Within DFT-HSE06, Cl2 Cu1 F2 Rb2 (Immm, no. 71) is found to have a computed band gap of 3.59 eV.
Within DFT-r2SCAN, Al5 W2 (P4/mbm, no. 127) is found to have a computed band gap of 0.00 eV.
ScHfZrRh (P4mm) was studied in DFT-r2SCAN, where its computed band gap equals 0.00 eV.
Within DFT-HSE06, Au2 Te4 Tl2 U1 (C2/m, no. 12) is found to have a computed band gap of 0.84 eV.